hcp rhenium in No. 194 (-0.8% axial strain in the [11̄00] direction) was studied in PET-OMat-S (machine-learned potential) (remark: without LO-TO splitting), where its maximum zone-center phonon frequency (no LO-TO splitting) equals 110 cm^-1.
Nb₃TiO₈ in No. 10 (+1.5% axial strain in the [001] direction) was studied in DFT (PBEsol), where its distance from Nb to its farthest first-shell neighbor equals 2.063 Å and its avg. transverse strain ε_T equals -0.620 %.
LiAg4Sb2 in R-3m was studied in DFT (PBE), where its mean atomic volume equals 20.8 Å3/atom.
Within DFT (PBEsol), TaW in No. 67 is found to have a density of states N(E) averaged over approximately E_F ± 0.2 eV of 0.699 states/eV per atom and a mean Fermi speed of 5.921 10⁵ m/s.
Within PBE+D3(BJ), TiMo2VTe8 in Pm (-3.6% biaxial strain in the (001) plane) is found to have a lattice parameter along the a axis of 6.203 Å, a b of 3.317 Å, a cell parameter along the c axis of 13.54 Å, a ρ of 7.817 g/cm3, a mean nearest-neighbour distance of 2.708 Å and a shortest Te–neighbor distance in the first coordination shell of 2.660 Å.
TiZrSi₂O₈ in No. 82 was studied in DFT (PBEsol) (remark: doubtful: it includes the strain energy of another functional's geometry), where its E_form equals -2.98 eV/atom.
Pb3ZrTi2O9 in Pm (+3.6% biaxial strain in the (001) plane) was studied in mBJ, where its calculated minimum direct band gap equals 2.927 eV.
Al₄InN₅ in No. 71 was studied in DFT-LDA (remark: doubtful: it includes the strain energy of another functional's geometry), where its E_form equals -1.19 eV/atom.
ZrSi₂O₆ in No. 21 was studied in AM05, where its calculated minimum direct band gap equals 5.400 eV.
cubic BaFeO3 in Pm-3m was studied in PET-OMat-S (machine-learned potential), where its shear modulus (VRH average) equals 76.11 GPa, its isotropic Young's modulus in the Voigt–Reuss–Hill (VRH) scheme equals 188.1 GPa, its elastic modulus C11 equals 199.2 GPa, its elastic modulus C12 equals 78.11 GPa, its elastic modulus C44 equals 88.72 GPa and its ν (Hill average) equals 0.235.
Within SCAN, diamond (carbon) is found to have a calculated minimum direct band gap of 6.175 eV. In the lab, C (Fd-3m) shows a smallest direct gap of 7.3 eV (diamond, Γ25'v to Γ15c).
AuCo₂Sn in No. 187 was studied in DFT (PBEsol), where its total magnetic moment per atom equals 0.61 μB/atom.
Ge₂Ga₂Te₅ in No. 164 (under biaxial strain of +2.4% in the (0001) plane, other dimensions fixed) was studied in r2SCAN+rVV10, where its mean nearest-neighbour distance equals 2.843 Å, its shortest Te–neighbor distance in the first coordination shell equals 2.745 Å and its distance from Te to its farthest first-shell neighbor equals 3.110 Å.
Within AM05, NaTaS₃ in No. 160 (external pressure of 2 GPa) (remark: doubtful: the gap is so narrow that the bands may be crossed or inverted) is found to have a calculated E_g of 0.14 eV.
Within DFT (PBE), NaLiTaNbO6 in R3 is found to have a conduction-band effective mass of 1.29 m_0.
Within DFT-LDA, AlGaO3 in R32 is found to have a conduction-band effective mass of 0.33 m_0.